First-principles data

substitutional Al on the Hf site with a paired O vacancy at the 180° domain boundary on the (100) plane in polar Pca2₁ HfO2 (wall conserving the tetragonal pattern and polar-layer registry, q = +1 complex involving a 3-coordinate O site, at (0, 0, 0) and (0.25, -0.25, -0.25) in the paraelectric parent cell, one per 51 Å² of wall) was studied in r²SCAN on r²SCAN+rVV10 geometries (remark: not checked against measurements; uncorrected for its images' field, which can attract the wall), where its abs(ΔE) between the two domains equals 0.507 eV.
silicon substituted for hafnium at the head-to-tail 90° domain wall on the (011) plane of Hf0.5Zr0.5O2 (space group Pca2_1) (a twin that exchanges b and c, by the operation (a,c,b), cations ordered in planes that alternate along a, charge 0, defect at (0, 0, 0) of the non-polar parent's cell, one defect per 75 Å² of wall) was studied in LDA on r²SCAN+rVV10 geometries (remark: not checked against measurements), where its abs(ΔE) between the two domains equals 0.001 eV.
Within PBEsol on r²SCAN+rVV10 geometries, La in place of Hf at the 180° domain wall on (110) in polar orthorhombic (Pca21) Hf0.5Zr0.5O2 (with the tetragonal pattern reversed and the polar layers in register, cations ordered in planes that alternate along c, charge -1, defect at (0, 0, 0) of the non-polar parent's cell, one defect per 74 Å² of wall) (remark: not checked against measurements; uncorrected for its images' field, which can attract the wall) is found to have an abs(ΔE) between the two domains of 0.001 eV.
a complex of Mg-for-Ga and Hf-for-Ga substitutions at a (10-10)-plane 180° domain wall in the wurtzite phase of GaN (zigzag 180° wall of IDB* type, supercell charge 0, defect coordinates (0.333, 0.667, 0), (-0.333, 0.333, -0.5) in the cell of the non-polar parent, A = 99 Å² per defect) was studied in LDA on r²SCAN+rVV10 geometries (remark: not checked against measurements), where its abs(ΔE) between the two domains equals 0.021 eV.
Within PBEsol on r²SCAN+rVV10 geometries, Gd in place of Al at the 180° domain wall on (21-30) in wurtzite AlN (an IDB* with a kink every 2½ cells, whose step moves those kinks, charge 0, one defect per 82 Å² of wall) (remark: not checked against measurements) is found to have an abs(ΔE) between the two domains of 0.000 eV.
Al in place of Hf paired with a vacancy of O at the 180° domain wall on (010) in polar orthorhombic (Pca21) Hf0.5Zr0.5O2 (with the tetragonal pattern kept and the polar layers in register, cations ordered in planes that alternate along c, charge +1, defect at (0, 0, 0) and (0.25, -0.25, 0.25) of the non-polar parent's cell, 3-fold O site, one defect per 53 Å² of wall) was studied in HSE06 on r²SCAN+rVV10 geometries (remark: not checked against measurements; the defect partly reverses its neighbours; uncorrected for its images' field, which can attract the wall), where its abs(ΔE) between the two domains equals 0.571 eV.
Within LDA on r²SCAN+rVV10 geometries, a missing O atom at the (100) 180° domain wall of ferroelectric orthorhombic HfO2 (space group Pca2₁) (tetragonal motif maintained across the boundary, polar layers not offset, defect with charge +2 at (0.25, 0.75, 0.25) in the paraelectric parent cell, O site in 3-fold coordination, 51 Å² of boundary per defect) (remark: not checked against measurements; the defect changes its form as the wall passes; uncorrected for its images' field, which can attract the wall) is found to have an abs(ΔE) between the two domains of 0.006 eV.
F substituting for O at the 180° domain wall on (100) in ferroelectric orthorhombic (Pca2_1) HfO2 (with the tetragonal pattern reversed and the polar layers in register, charge +1, defect at (0.25, 0.75, 0.25) of the non-polar parent's cell, 3-fold O site, one defect per 51 Å² of wall) was studied in r²SCAN+rVV10 (remark: not checked against measurements; uncorrected for its images' field, which can attract the wall), where its abs(ΔE) between the two domains equals 0.000 eV.
a missing O atom at the (100) 180° domain wall of ferroelectric orthorhombic ZrO2 (space group Pca2₁) (with the tetragonal pattern reversed and the polar layers in register, charge 0, defect at (0.25, 0.75, 0.25) of the non-polar parent's cell, 3-fold O site, one defect per 51 Å² of wall) was studied in r²SCAN+rVV10 (remark: not checked against measurements), where its abs(ΔE) between the two domains equals 0.000 eV.
Si in place of Hf at the 180° domain wall on (010) in polar orthorhombic (Pca21) HfO2 (with the tetragonal pattern kept and the polar layers in register, charge 0, defect at (0, 0, 0) of the non-polar parent's cell, one defect per 53 Å² of wall) was studied in r²SCAN+rVV10 (remark: not checked against measurements), where its abs(ΔE) between the two domains equals 0.001 eV.
N substituting for O at the 180° domain wall on (010) in ferroelectric orthorhombic (Pca2_1) Hf0.5Zr0.5O2 (tetragonal distortion pattern retained, polar layers in registry, alternating cation planes along [001], q = -1, defect at fractional coordinates (0.25, 0.75, 0.25) of the nonpolar parent, 3-coordinate O site, 53 Å² of wall per defect) was studied in HSE06 on r²SCAN+rVV10 geometries (remark: not checked against measurements; uncorrected for its images' field, which can attract the wall), where its abs(ΔE) between the two domains equals 0.026 eV.
a missing O atom at the (100) 180° domain wall of ferroelectric orthorhombic Hf0.5Zr0.5O2 (space group Pca2₁) (with the tetragonal pattern reversed and the polar layers in register, cations ordered in planes that alternate along c, charge +2, defect at (0.25, 0.75, 0.25) of the non-polar parent's cell, 3-fold O site, one defect per 51 Å² of wall) was studied in r²SCAN+rVV10 (remark: not checked against measurements; uncorrected for its images' field, which can attract the wall), where its abs(ΔE) between the two domains equals 0.010 eV.
substitutional Y on the Zr site with a paired O vacancy at the 180° domain boundary on the (100) plane in polar Pca2₁ ZrO2 (with the tetragonal pattern reversed and the polar layers in register, charge +1, defect at (0, 0, 0) and (0.25, -0.25, 0.25) of the non-polar parent's cell, 3-fold O site, one defect per 51 Å² of wall) was studied in r²SCAN on r²SCAN+rVV10 geometries (remark: not checked against measurements; the defect changes its form as the wall passes; uncorrected for its images' field, which can attract the wall), where its abs(ΔE) between the two domains equals 0.002 eV.
Mn in place of Ti paired with a vacancy of O at the 180° domain wall on (100) in tetragonal PbTiO3 (with a and b clamped to SrTiO3, charge 0, defect at (0.5, 0.5, 0.5) and (0.5, 0.5, 0) of the non-polar parent's cell, one defect per 65 Å² of wall) was studied in PBEsol on r²SCAN+rVV10 geometries (remark: not checked against measurements; the defect partly reverses its neighbours), where its abs(ΔE) between the two domains equals 0.203 eV.
Within LDA on r²SCAN+rVV10 geometries, substitutional Y on the Hf site with a paired O vacancy at the 180° domain boundary on the (100) plane in polar Pca2₁ HfO2 (with the tetragonal pattern reversed and the polar layers in register, charge +1, defect at (0, 0, 0) and (-0.25, -0.25, 0.25) of the non-polar parent's cell, 3-fold O site, one defect per 51 Å² of wall) (remark: not checked against measurements; uncorrected for its images' field, which can attract the wall) is found to have an abs(ΔE) between the two domains of 0.001 eV.
Within LDA on r²SCAN+rVV10 geometries, Ce substituting for Hf at the 180° domain wall on (100) in ferroelectric orthorhombic (Pca2_1) HfO2 (tetragonal mode preserved across the wall, polar layers in registry, charge state 0, defect at (0, 0, 0) in the nonpolar parent cell, one defect per 51 Å² of wall) (remark: not checked against measurements) is found to have an abs(ΔE) between the two domains of 0.003 eV.
Ta in place of Hf at the 180° domain wall on (100) in polar orthorhombic (Pca21) HfO2 (with the tetragonal pattern kept and the polar layers in register, charge +1, defect at (0, 0, 0) of the non-polar parent's cell, one defect per 51 Å² of wall) was studied in LDA on r²SCAN+rVV10 geometries (remark: not checked against measurements; uncorrected for its images' field, which can attract the wall), where its abs(ΔE) between the two domains equals 0.003 eV.
a proton sitting on O at the 180° domain wall parallel to (010) in the polar orthorhombic Pca2₁ phase of Hf0.5Zr0.5O2 (tetragonal distortion pattern retained, polar layers in registry, alternating cation planes along [001], q = +1, defect at fractional coordinates (0.25, 0.75, 0.25) of the nonpolar parent, 3-coordinate O site, 53 Å² of wall per defect) was studied in LDA on r²SCAN+rVV10 geometries (remark: not checked against measurements; the proton changes its anion as the wall passes; uncorrected for its images' field, which can attract the wall), where its abs(ΔE) between the two domains equals 0.023 eV.
Within LDA on r²SCAN+rVV10 geometries, La in place of Hf at the 180° domain wall on (010) in polar orthorhombic (Pca21) HfO2 (with the tetragonal pattern kept and the polar layers in register, at -1% biaxial strain across the polar axis, charge -1, defect at (0, 0, 0) of the non-polar parent's cell, one defect per 53 Å² of wall) (remark: not checked against measurements; uncorrected for its images' field, which can attract the wall) is found to have an abs(ΔE) between the two domains of 0.001 eV.
wurtzite AlN with Ba replacing Al at the 180° domain wall on (10-10) (inversion boundary IDB* with zigzag structure, defect with q = -1, periodic wall area 93 Å² per defect) was studied in r²SCAN on r²SCAN+rVV10 geometries (remark: not checked against measurements; uncorrected for its images' field, which can attract the wall), where its abs(ΔE) between the two domains equals 0.000 eV.
Within r²SCAN on r²SCAN+rVV10 geometries, Sr in place of Zr at the 180° domain wall on (010) in polar orthorhombic (Pca21) ZrO2 (with the tetragonal pattern kept and the polar layers in register, charge -2, defect at (0, 0, 0) of the non-polar parent's cell, one defect per 54 Å² of wall) (remark: not checked against measurements; the periodic cell distorts the wall's potential step; uncorrected for its images' field, which can attract the wall) is found to have an abs(ΔE) between the two domains of 0.001 eV.